DFT results

crystal; space group; case; functional; remark; peak cohesive stress in unrelaxed cleavage, approximated by the stress at r2SCAN's peak-stress opening [GPa]
AlAs; F-43m; cleavage on the (111) plane, cut between atomic planes 2.46 Å apart, with Al outermost on one side and As on the other; r²SCAN+rVV10 on r²SCAN geometries; not checked against measurements; 19.1